Calculated properties

Within DFT (PBEsol), orthorhombic CaAg2AlSe4 (No. 23) is found to have a V/N of 23 Å3/atom.

Within DFT (r2SCAN), Cd5Zn2Se7 (R3m) (+1% biaxial strain in the (0001) plane) is found to have a V/N of 27 Å3/atom.